Computed values

Compound & System & Method & Remark & Spin-up minus spin-down s-electron count in the atomic PAW sphere [electrons] & p-electron spin moment of the atom within its PAW sphere [electrons] \\
\hline
InGaZnO$_{4}$ (amorphous) & O atom (neighbours Ga at 1.81 Å (which has 3 O), Zn at 1.95 Å (4 O), In at 2.08 Å (6 O); 3.07 Å from the defect) at an O vacancy holding one H (charge 0; as H on metal; the missing O was bonded to 2 Ga and 1 Zn; nearest metals Ga at 1.7 Å, Ga at 1.8 Å, Zn at 2.0 Å, Zn at 3.8 Å and In at 3.8 Å) & HSE06 on r2SCAN geometries & a learned potential made the glass; it may ionize in a larger cell; this form is never the stable one in HSE06 & 0.003 & 0.036 \\